Calculated properties

1. ScCo3C [Pm-3m]: r²SCAN Curie temperature 434 K, mean-field ordering temperature 535 K, Weiss constant θ 535 K, spin-wave bandwidth 386 meV
2. Li4CeNp3S8 [R-3m]: r²SCAN CBM effective mass 0.43 m₀
3. K4CoIr3S8 [R-3m, No. 166], 193Ir Mössbauer effect: r²SCAN isomer shift (IS) at the Ir site relative to Ir metal -0.80 mm/s
4. KLaTe4 [P4/nbm, No. 125]: r2SCAN+rVV10 effective hole mass parallel to the ab plane 0.33 m₀, c-axis hole effective mass 16 m₀
5. Th2OsZn [P21/m, No. 11]: r²SCAN CIELAB lightness 79, redness (a*) 2, b* 1, chroma C* 2
6. BaH2SiP4O14 [P-1]: r²SCAN splitting of the top two valence bands 0.04 eV
7. K3Ce2VS6 [C2/m, No. 12]: HSE06 theoretical E_g 1.50 eV
8. GeTa2Te4 [P21/c, No. 14]: r2SCAN+rVV10 ΔH_f -0.43 eV/atom